DFT results

In<sub>2</sub>O<sub>6</sub>SnZn in R3, Sb<sub>Sn</sub> defect, 1-in-7 replacement / DFT (LDA) (remark: doubtful: it includes the strain energy of another functional's geometry) / substitution energy: 1.59 eV